First-principles data

According to a mean-field microkinetic model on rev-vdW-DF2 (worse than guessing on published processes), thermal ALD of Mo on Mo(110) from MoHCp(CO)3, then (CH3)2NNH2 (doses: 10 Pa for 2 s then 100 Pa for 10 s, with 5 s purges) (remark: this model missed its lab check; the model has no sink for the precursor's carbon, so any that stays limits growth; no growth of Mo, with solid C favoured; that may be false, as this functional puts deposition too far uphill; not yet steady) has a net Mo growth per cycle (200 °C) of 0.00 atoms/nm².